Calculated properties

## (101) face of α-cristobalite (SiO2) bearing 4.9 single silanols (≡Si–OH) per square nanometre, reaction O-W(NtBu)2(NMe2)* + H2S → O-W(NtBu)2(SH)* + HNMe2 (co-reactant's ligand exchange; following O-H* + W(NtBu)2(NMe2)2 → O-W(NtBu)2(NMe2)* + HNMe2; the grafted W is bonded to one O of the surface), 1.63 nm² cell
rev-vdW-DF2//r²SCAN+rVV10 results
remark: not checked against measurements
E_ads before reaction (negative = bound): -0.49 eV
E_rxn (non-interacting reactants to non-interacting products): -0.02 eV
energy change on going from infinitely separated reactants to surface-bound products, before any desorb: -0.73 eV
energy cost of releasing the product molecule from the surface into the gas phase: 0.71 eV